Task: estimate the DFT-r2SCAN result for an In atom (bonded to 6 O at 2.08 to 2.41 Å) (the higher in coupling of 2 such) in amorphous mixed oxide of indium, gallium and zinc in the atomic proportions 2:3:1 (defect-free, melt-quenched sample 5) (remark: such values missed their lab check, which had only other elements; a learned potential made the glass).
Answer: ¹¹⁵In NQCC (C_Q) 389 MHz and EFG asymmetry parameter η 0.07

Task: estimate the DFT-r2SCAN result for an In atom (bonded to 5 O; to 6 O without the defect; 2.47 Å from the defect) at an O vacancy (charge +2; the missing O was bonded to 3 In and 1 Ga; nearest metals In at 2.2 Å, In at 2.3 Å, In at 2.5 Å, Ga at 2.6 Å and Ga at 3.1 Å) in amorphous mixed oxide of indium, gallium and zinc in the atomic proportions 2:1:3 (remark: such values missed their lab check, which had only other elements; a learned potential made the glass).
Answer: ¹¹⁵In NQCC (C_Q) 121 MHz and EFG asymmetry parameter η 0.64

Q: What does HSE06 on r²SCAN geometries give for an In atom (bonded to 6 O at 2.10 to 2.54 Å) in amorphous In-Ga-Zn oxide (In:Ga:Zn = 1:1:2) (defect-free, quenched sample 7) (remark: such values missed their lab check, which had only other elements; a learned potential made the glass)?
A: The ¹¹⁵In NQCC (C_Q) is -259 MHz.

Task: estimate the HSE06 on r²SCAN geometries result for an In atom (bonded to 5 O at 2.08 to 2.16 Å) in amorphous In-Ga-Zn oxide (In:Ga:Zn = 3:1:1) (defect-free, quenched sample 8) (remark: such values missed their lab check, which had only other elements; a learned potential made the glass).
Answer: ¹¹⁵In NQCC (C_Q) 219 MHz

Task: estimate the LAK on r²SCAN geometries result for an In atom (bonded to 4 O and 1 H; to 5 O without the defect; 2.18 Å from the defect) at an O vacancy holding two H (charge +2; as one H on metal and a hydroxyl; the missing O was bonded to 2 In and 1 Zn; nearest metals Zn at 1.8 Å, In at 2.2 Å, In at 2.5 Å, In at 3.4 Å and In at 3.4 Å) in amorphous In-Zn oxide (In:Zn = 5:1) (remark: such values missed their lab check, which had only other elements; a learned potential made the glass).
Answer: ¹¹⁵In NQCC (C_Q) -249 MHz

Task: estimate the LAK on r²SCAN geometries result for an In atom (bonded to 5 O; 2.54 Å from the defect) at an O vacancy (charge 0; the missing O was bonded to 3 In; nearest metals In at 1.9 Å, In at 2.0 Å, In at 2.5 Å, Zn at 3.0 Å and Zn at 3.1 Å) in a-In-Zn-O (cation ratio In:Zn = 2:1) (remark: such values missed their lab check, which had only other elements; a learned potential made the glass).
Answer: ¹¹⁵In NQCC (C_Q) 214 MHz

Task: estimate the HSE06 on r²SCAN geometries result for an In atom (bonded to 5 O; to 6 O without the defect; 2.50 Å from the defect) at an O vacancy with two H 2.2 and 4.7 Å away (charge +2; as one H on metal and a hydroxyl; the missing O was bonded to 2 In, 1 Ga and 1 Zn; the metals nearest to the vacant site are Zn at 2.0 Å, Ga at 2.1 Å, In at 2.5 Å, In at 2.9 Å and Ga at 3.2 Å) in amorphous In-Ga-Zn oxide (In:Ga:Zn = 1:2:1) (remark: such values missed their lab check, which had only other elements; a learned potential made the glass).
Answer: ¹¹⁵In NQCC (C_Q) -451 MHz

Q: What does DFT-r2SCAN give for an In atom (bonded to 6 O; 3.40 Å from the defect) at interstitial H (charge -1; as a hydroxyl; nearest metals Ga at 2.4 Å, In at 2.8 Å, Ga at 2.9 Å, Ga at 3.1 Å and Ga at 3.4 Å) in a-In-Ga-O (cation ratio In:Ga = 1:2) (remark: such values missed their lab check, which had only other elements; a learned potential made the glass; metals trap two of the electrons, and in HSE06 such forms are almost never as stable as charge +1)?
A: The ¹¹⁵In NQCC (C_Q) is 323 MHz and the EFG asymmetry parameter η is 0.52.

Q: What does HSE06 on r²SCAN geometries give for an In atom (bonded to 6 O; 2.63 Å from the defect) at interstitial H (charge -1; as a hydroxyl; nearest metals In at 2.5 Å, In at 2.6 Å, In at 2.8 Å, In at 2.8 Å and In at 3.0 Å) in amorphous In2O3 (remark: such values missed their lab check, which had only other elements; a learned potential made the glass; it may ionize in a larger cell; metals trap two of the electrons, and in HSE06 such forms are almost never as stable as charge +1; includes a lasting rearrangement of the glass)?
A: The ¹¹⁵In NQCC (C_Q) is -217 MHz.

Q: What does LAK on r²SCAN geometries give for an In atom (neighbours O at 2.10, 2.11, 2.12, 2.15 and 2.17 Å; nearest metal Zn at 3.09 Å; 2.48 Å from the defect) at an O vacancy (charge +2; the missing O was bonded to 3 In and 1 Zn; nearest metals In at 2.0 Å, Zn at 2.2 Å, In at 2.4 Å, In at 2.5 Å and In at 3.5 Å) in amorphous In-Zn oxide (In:Zn = 1:1) (remark: such values missed their lab check, which had only other elements; a learned potential made the glass)?
A: The ¹¹⁵In NQCC (C_Q) is 170 MHz and the EFG asymmetry parameter η is 0.65.

Task: estimate the LAK on r²SCAN geometries result for an In atom (bonded to 5 O; to 6 O without the defect; 3.23 Å from the defect) at interstitial H (charge +1; as a hydroxyl; nearest metals In at 2.6 Å, In at 2.6 Å, In at 2.6 Å, In at 2.8 Å and In at 3.2 Å) in a-In-Ga-O (cation ratio In:Ga = 3:1) (remark: such values missed their lab check, which had only other elements; a learned potential made the glass; includes a lasting rearrangement of the glass).
Answer: ¹¹⁵In NQCC (C_Q) -354 MHz

Task: estimate the DFT-r2SCAN result for an In atom (with a share of the trapped electrons; neighbours O at 2.09, 2.22, 2.30 and 2.34 Å; nearest metal In at 2.80 Å; 4.23 Å from the defect) at interstitial H (charge -1; as a hydroxyl; nearest metals In at 2.5 Å, In at 2.5 Å, In at 2.6 Å, In at 2.8 Å and Ga at 3.0 Å) in a-In-Ga-O (cation ratio In:Ga = 1:1) (remark: such values missed their lab check, which had only other elements; a learned potential made the glass; metals trap two of the electrons, and in HSE06 such forms are almost never as stable as charge +1; includes a lasting rearrangement of the glass).
Answer: ¹¹⁵In NQCC (C_Q) -231 MHz and EFG asymmetry parameter η 0.61

Task: estimate the HSE06 on r²SCAN geometries result for an In atom (with a share of the trapped electrons; neighbours O at 2.21, 2.22, 2.24 and 2.29 Å; nearest metal Ga at 2.71 Å; 1.19 Å from the defect) at an O vacancy (charge 0; the missing O was bonded to 1 In and 2 Ga; nearest metals In at 1.2 Å, Ga at 1.6 Å, Ga at 3.2 Å, Ga at 3.3 Å and Ga at 3.4 Å) in amorphous mixed oxide of indium, gallium and zinc in the atomic proportions 1:4:1 (remark: such values missed their lab check, which had only other elements; a learned potential made the glass; includes a lasting rearrangement of the glass; the sign means little, as η is near 1).
Answer: ¹¹⁵In NQCC (C_Q) -316 MHz and EFG asymmetry parameter η 0.87

Task: estimate the DFT-r2SCAN result for an In atom (bonded to 5 O; 3.74 Å from the defect) (the higher in coupling of 2 such) at an O vacancy holding two H (charge 0; as two H on metals; the missing O was bonded to 2 In and 1 Ga; nearest metals Ga at 1.9 Å, In at 2.0 Å, In at 2.1 Å, In at 3.4 Å and In at 3.8 Å) in amorphous In-Ga oxide (In:Ga = 2:1) (remark: such values missed their lab check, which had only other elements; a learned potential made the glass; the structure isn't a minimum in HSE06; includes a lasting rearrangement of the glass; the sign means little, as η is near 1).
Answer: ¹¹⁵In NQCC (C_Q) 358 MHz and EFG asymmetry parameter η 0.97

Task: estimate the DFT-r2SCAN result for an In atom (bonded to 6 O; 3.02 Å from the defect) at interstitial H (charge -1; as a hydroxyl; nearest metals Ga at 2.3 Å, In at 2.5 Å, Ga at 2.5 Å, In at 2.6 Å and In at 2.9 Å) in amorphous mixed oxide of indium, gallium and zinc in the atomic proportions 3:2:1 (remark: such values missed their lab check, which had only other elements; a learned potential made the glass; metals trap two of the electrons, and in HSE06 such forms are almost never as stable as charge +1; includes a lasting rearrangement of the glass; the sign means little, as η is near 1).
Answer: ¹¹⁵In NQCC (C_Q) 111 MHz and EFG asymmetry parameter η 0.92

Task: estimate the DFT-r2SCAN result for an In atom (with a share of the trapped electrons; neighbours O at 2.12, 2.14 and 2.16 Å; nearest metal Zn at 2.54 Å; 2.86 Å from the defect) at interstitial H (charge -1; as a hydroxyl; nearest metals Zn at 2.3 Å, In at 2.6 Å, Ga at 2.8 Å, In at 2.9 Å and Zn at 3.0 Å) in amorphous In-Ga-Zn oxide (In:Ga:Zn = 5:1:3) (remark: such values missed their lab check, which had only other elements; a learned potential made the glass; it may ionize in a larger cell; metals trap two of the electrons, and in HSE06 such forms are almost never as stable as charge +1).
Answer: ¹¹⁵In NQCC (C_Q) 314 MHz and EFG asymmetry parameter η 0.72

Q: What does HSE06 on r²SCAN geometries give for an In atom (bonded to 6 O; 3.82 Å from the defect) at an O vacancy holding one H (charge +1; as H on metal; the missing O was bonded to 1 In, 1 Ga and 1 Zn; nearest metals Ga at 1.8 Å, Zn at 2.0 Å, In at 2.2 Å, In at 3.3 Å and In at 3.7 Å) in amorphous mixed oxide of indium, gallium and zinc in the atomic proportions 10:1:1 (remark: such values missed their lab check, which had only other elements; a learned potential made the glass; the structure isn't a minimum in HSE06)?
A: The ¹¹⁵In NQCC (C_Q) is 302 MHz.

Task: estimate the DFT-r2SCAN result for an In atom (bonded to 6 O; 2.72 Å from the defect) at an O vacancy (charge +2; the missing O was bonded to 1 In, 2 Ga and 1 Zn; nearest metals In at 2.0 Å, Ga at 2.3 Å, Zn at 2.4 Å, Ga at 2.4 Å and In at 2.7 Å) in amorphous mixed oxide of indium, gallium and zinc in the atomic proportions 1:3:2 (remark: such values missed their lab check, which had only other elements; a learned potential made the glass; includes a lasting rearrangement of the glass).
Answer: ¹¹⁵In NQCC (C_Q) 292 MHz and EFG asymmetry parameter η 0.65

Task: estimate the DFT-r2SCAN result for an In atom (neighbours O at 2.12, 2.12, 2.14 and 2.16 Å; H at 1.80 Å; nearest metal Zn at 2.98 Å; 1.8 Å from the defect) at interstitial H (charge -1; as H on metal; nearest metals In at 1.8 Å, In at 2.2 Å, Zn at 2.4 Å, Ga at 3.1 Å and Ga at 3.3 Å) in amorphous InGaZnO4 (remark: such values missed their lab check, which had only other elements; a learned potential made the glass; usually not the lowest form at this charge; includes a lasting rearrangement of the glass).
Answer: ¹¹⁵In NQCC (C_Q) 330 MHz and EFG asymmetry parameter η 0.53

Task: estimate the LAK on r²SCAN geometries result for an In atom (with a share of the trapped electrons; neighbours O at 2.12, 2.19, 2.24 and 2.30 Å; nearest metal Zn at 2.99 Å; 5.56 Å from the defect) at interstitial H (charge -1; as a hydroxyl; nearest metals In at 2.4 Å, Ga at 2.5 Å, In at 2.5 Å, In at 2.6 Å and Zn at 2.7 Å) in amorphous In-Ga-Zn oxide (In:Ga:Zn = 4:1:1) (remark: such values missed their lab check, which had only other elements; a learned potential made the glass; it may ionize in a larger cell; metals trap two of the electrons, and in HSE06 such forms are almost never as stable as charge +1; includes a lasting rearrangement of the glass).
Answer: ¹¹⁵In NQCC (C_Q) 285 MHz and EFG asymmetry parameter η 0.41

Q: What does DFT-r2SCAN give for an In atom (bonded to 6 O at 2.10 to 2.43 Å) in a-In-Ga-O (cation ratio In:Ga = 1:5) (defect-free, melt-quenched sample 7) (remark: such values missed their lab check, which had only other elements; a learned potential made the glass)?
A: The ¹¹⁵In NQCC (C_Q) is 211 MHz and the EFG asymmetry parameter η is 0.63.

Task: estimate the DFT-r2SCAN result for an In atom (bonded to 5 O at 2.08 to 2.19 Å) (the lower in coupling of 2 such) in amorphous In-Ga-Zn oxide (In:Ga:Zn = 5:1:6) (defect-free, quenched sample 6) (remark: such values missed their lab check, which had only other elements; a learned potential made the glass).
Answer: ¹¹⁵In NQCC (C_Q) 43 MHz and EFG asymmetry parameter η 0.57

Q: What does HSE06 on r²SCAN geometries give for an In atom (bonded to 5 O at 2.07 to 2.19 Å) in amorphous mixed oxide of indium, gallium and zinc in the atomic proportions 1:1:4 (defect-free, melt-quenched sample 5) (remark: such values missed their lab check, which had only other elements; a learned potential made the glass)?
A: The ¹¹⁵In NQCC (C_Q) is 101 MHz.

Q: What does LAK on r²SCAN geometries give for an In atom (bonded to 6 O; 3.84 Å from the defect) at an O vacancy holding two H (charge 0; as two H on metals; the missing O was bonded to 2 In and 2 Zn; nearest metals Zn at 2.1 Å, Zn at 2.1 Å, In at 2.2 Å, In at 2.8 Å and Zn at 3.2 Å) in a-In-Zn-O (cation ratio In:Zn = 1:5) (remark: such values missed their lab check, which had only other elements; a learned potential made the glass)?
A: The ¹¹⁵In NQCC (C_Q) is -341 MHz.

Task: estimate the LAK on r²SCAN geometries result for an In atom (bonded to 5 O; 2.75 Å from the defect) at interstitial H (charge +1; as a hydroxyl; nearest metals Zn at 2.3 Å, Zn at 2.5 Å, In at 2.7 Å, In at 2.7 Å and In at 2.7 Å) in a-In-Zn-O (cation ratio In:Zn = 1:2) (remark: such values missed their lab check, which had only other elements; a learned potential made the glass; the sign means little, as η is near 1).
Answer: ¹¹⁵In NQCC (C_Q) -164 MHz